[DFT (LDA)] a bilayer of ZrSSe (Se-Zr-S from the bottom) on PtSe2 sliding from AbC AcB to AbC BaC stacking, sites lettered from the bottom, anions in capitals, strained to a common lattice (remark: not checked against measurements; rough, as the gap is nearly or fully closed): change in the electrostatic potential discontinuity, top-side minus bottom-side vacuum = -207.4 mV, switchable P_2D (half the absolute change in vertical dipole per area) = 0.918 pC/m, sliding energy barrier from AbC BaC stacking = 32.92 meV per unit cell, interlayer sliding barrier per area (AbC BaC start) = 2.825 meV/Å^2, sliding energy barrier from AbC AcB stacking = 8.79 meV per unit cell, ideal interlayer shear strength for sliding from AbC BaC stacking = 552 MPa
[HSE06-D3(BJ) on r²SCAN+rVV10 geometries] bilayer of GaSe-type Ga2SSe (S-Ga-Ga-Se from the bottom) sliding from AbbA BccB to AbbA CaaC stacking, sites lettered from the bottom, anions in capitals (remark: not checked against measurements): change in the electrostatic potential discontinuity, top-side minus bottom-side vacuum = 17.7 mV, switchable P_2D (half the absolute change in vertical dipole per area) = 0.078 pC/m
[HSE06-D3(BJ) on r²SCAN+rVV10 geometries] bilayer of H-MoSeTe (Se-Mo-Te from the bottom) sliding from AbA BcB to AbA CaC stacking, sites lettered from the bottom, anions in capitals (remark: not checked against measurements): change in the electrostatic potential discontinuity, top-side minus bottom-side vacuum = 98.9 mV, switchable P_2D (half the absolute change in vertical dipole per area) = 0.438 pC/m